Computed values

CsAs3O8 (C2/c, No. 15), at 300 kelvin by r2SCAN meta-GGA → κ_L along a in a single 100 nm grain 2.0 W m-1 K-1, lattice thermal conductivity κ_L of an individual 100 nm crystallite along the b axis 1.9 W m-1 K-1, c-axis κ_ph within one 100 nm crystallite 3.0 W m-1 K-1
calcium dialuminate (C2/c, No. 15), conduction-band electrons by r²SCAN + spin-orbit coupling → S (600 K, doping 1e+18 cm⁻³) -483 uV/K, S (600 K, doping 1e+19 cm⁻³) -288 uV/K, S (600 K, doping 1e+20 cm⁻³) -116 uV/K
Zn3BeSe4 (P-43m, No. 215) by r2SCAN meta-GGA → avg. on-site spring constant k of Zn 105 N/m, avg. on-site spring constant k of Be 99 N/m, avg. on-site spring constant k of Se 147 N/m
CaZn2Sb2 (P-3m1, No. 164), conduction-band electrons by r²SCAN + spin-orbit coupling (remark: The undoped crystal's own electrons and holes change the coefficient by 10 μV/K or more up to 10¹⁹ per cm³ at 300 K, up to 10¹⁹ at 600 K and up to 10²⁰ at 900 K, and the second set's often at heavier doping and lower temperature too. Those values hang on the overlap, and on giving electrons and holes the same relaxation time. r2SCAN can close a real gap. HSE06 gives these bands a gap of 0.27 eV) → peak τ-scaled power factor σS²/τ at 300 K under the constraint abs(S) ≥ 100 μV K⁻¹ 7.8 ×10¹⁰ W/(m K² s), peak τ-scaled power factor σS²/τ at 600 K under the constraint abs(S) ≥ 100 μV K⁻¹ 37 ×10¹⁰ W/(m K² s)
Pt5AlP (P4/mmm, No. 123), valence-band holes by r²SCAN + spin-orbit coupling (remark: The undoped crystal's own electrons and holes change the coefficient by 10 μV/K or more up to 10²⁰ per cm³ at 300 K, up to 10²¹ at 600 K and up to 10²¹ at 900 K, and the second set's often at heavier doping and lower temperature too. Those values, of which some even have their sign reversed, hang on the overlap, and on giving electrons and holes the same relaxation time. r2SCAN can close a real gap. HSE06 gives these bands no gap) → maximum PF/τ at 300 K 0.55 ×10¹⁰ W/(m K² s), maximum PF/τ at 600 K 1.1 ×10¹⁰ W/(m K² s), maximum PF/τ at 900 K 0.99 ×10¹⁰ W/(m K² s)
BaGdCuTe3 (Cmcm, No. 63) by r²SCAN+rVV10 → Ba root mean square displacement (1D RMSD) at 0 K 0.043 angstrom, Gd root mean square displacement (1D RMSD) at 0 K 0.037 angstrom, Cu root mean square displacement (1D RMSD) at 0 K 0.056 angstrom, Te root mean square displacement (1D RMSD) at 0 K 0.040 angstrom
Ag2GeS3 (Cc), electrons by HSE06 + spin-orbit coupling → S (300 K, doping 1e+18 cm⁻³) -287 uV/K, S (300 K, doping 1e+19 cm⁻³) -117 uV/K, S (300 K, doping 1e+20 cm⁻³) -32 uV/K
Li2TiSiO5 (P4/nmm), holes by HSE06 + spin-orbit coupling → maximum PF/τ at 300 K 5.5 ×10¹⁰ W/(m K² s), maximum PF/τ at 600 K 16 ×10¹⁰ W/(m K² s), maximum PF/τ at 900 K 30 ×10¹⁰ W/(m K² s)
hexagonal perovskite RbMgH3 (P63/mmc), electrons by HSE06 + spin-orbit coupling → S (300 K, doping 1e+18 cm⁻³) -370 uV/K, S (300 K, doping 1e+19 cm⁻³) -183 uV/K, S (300 K, doping 1e+20 cm⁻³) -55 uV/K
InAlN2 (Pna21), holes by r²SCAN + spin-orbit coupling → maximum PF/τ at 300 K 17 ×10¹⁰ W/(m K² s), maximum PF/τ at 600 K 40 ×10¹⁰ W/(m K² s), maximum PF/τ at 900 K 53 ×10¹⁰ W/(m K² s)
PbBrF (P4/nmm) by r2SCAN meta-GGA → percent change in lattice parameter a per 1% change in volume 0.01, linear strain along c (%) per 1% increase in volume 0.97
Ca8Bi3Sb3 (C2), at 300 K by r²SCAN+rVV10 → percentage ratio of third-order to harmonic forces under classical thermal sampling 21, percent 4-phonon contribution to τ⁻¹ of heat-carrying phonons 6, off-diagonal contribution to lattice thermal conductivity in percent 14
RbHo2Cu3S5 (Cmcm) by r2SCAN meta-GGA → Rb a-axis RMS displacement at 298 K 0.128 angstrom, rms vibrational amplitude of Rb in the b direction at 298 K 0.118 angstrom, root mean square atomic displacement (Rb, ∥ c, 298 K) 0.117 angstrom, Ho a-axis RMS displacement at 298 K 0.081 angstrom, rms vibrational amplitude of Ho in the b direction at 298 K 0.092 angstrom, root mean square atomic displacement (Ho, ∥ c, 298 K) 0.080 angstrom
PdP3O9 (P-1, No. 2) by r2SCAN meta-GGA → E_hull 0.0 meV/atom, atomization energy per atom 4.95 eV/atom, density 3.14 g cm⁻³
kesterite Cu2BeSnSe4 by r2SCAN meta-GGA → stiffness coefficient c16 0.6 GPa
MgCd2Se2S (Cmc2_1, No. 36) by r²SCAN+rVV10 → nearest-neighbour Mg–S distance 2.44 angstrom, nearest-neighbour Cd–S distance 2.54 angstrom, nearest-neighbour Mg–Se distance 2.56 angstrom
BPSe4 (I222) by r²SCAN+rVV10 → F_vib including zero-point energy at 50 K 46 meV/atom, F_vib including zero-point energy at 100 K 41 meV/atom, F_vib including zero-point energy at 200 K 22 meV/atom, F_vib including zero-point energy at 298 K -7 meV/atom, F_vib including zero-point energy at 600 K -133 meV/atom, F_vib including zero-point energy at 1000 K -358 meV/atom
KSrPS4 (Pnma, No. 62) by r²SCAN+rVV10 → ω_max 600 cm-1, highest LO phonon frequency at Γ 600 cm-1, arithmetic mean of the phonon frequencies 219 cm-1, Θ_D from the first moment of the phonon DOS 421 K, max. phononic bandgap width 125 cm-1, zero-point vibrational energy 40.8 meV/atom
SrMo2O4(AsO4)2 (P2_1/c, No. 14) by r2SCAN meta-GGA → formation energy per atom -1.98 eV/atom
wurtzite MgTe (P63mc) by r²SCAN+rVV10 → avg. on-site spring constant k of Mg 79 N/m, avg. on-site spring constant k of Te 93 N/m
Mg2AlTaN4 (Pmn21) by r2SCAN meta-GGA → F_vib including zero-point energy at 50 K 82 meV/atom, F_vib including zero-point energy at 100 K 81 meV/atom, F_vib including zero-point energy at 200 K 75 meV/atom, F_vib including zero-point energy at 298 K 63 meV/atom, F_vib including zero-point energy at 600 K -6 meV/atom, F_vib including zero-point energy at 1000 K -151 meV/atom
α-Ga4GeO8 (C2/m) by r2SCAN meta-GGA → α_V/3 at 300 K 4.6 10⁻⁶/K, average linear CTE (300–1000 K) 6.1 10⁻⁶/K, fully quasi-harmonic thermal expansion coefficient at 300 K 4.6 10⁻⁶/K, mean Gruneisen coefficient γ(300 K) 0.82, (∂P/∂T)_V at 300 K 2.2 MPa/K, ΔV_ZP/V_static 0.70 % of volume
K3SbTe3 (P2_13, No. 198) by r²SCAN+rVV10 and r²SCAN → hole Fröhlich coupling constant 6.83, mean longitudinal optical phonon energy 15 meV
magnesium indium telluride (I-4, No. 82) by r²SCAN + spin-orbit coupling → intrinsic σ/τ along the a axis at 900 K 0.00076 ×10¹⁸ per Ω m s, conductivity-to-relaxation-time ratio (undoped, c direction, 900 K) 0.00049 ×10¹⁸ per Ω m s